First-principles data

| formula | space group | system | theory | remark | surface energy σ [J/m²] |
|---|---|---|---|---|---|
| Fr2HgF2Cl2 | I4/mmm | (100) surface, 7.4 Å film | HISS | doubtful: it includes the strain energy of another functional's geometry | 0.2 |